Calculated properties

GGA-PBEsol gives monoclinic Ga7AlSbP2As5 (Pm, no. 6) an enthalpy of mixing ΔH_mix from the Pm end members Ga7AlP3As5 and Ga7AlSb3As5 of 12.14 meV atom⁻¹.